Calculated properties

- diamond cubic Si (Fd-3m), Zn on Si's site next to a vacancy of Si, in its lowest form at each charge: HSE (remark: the spin is unsure; energies and stresses disagree on it) relaxation volume (charge state -2, electron reservoir at the VBM) -11.8 Å^3, V_rel (q = -2, E_F = CBM) -6.1 Å^3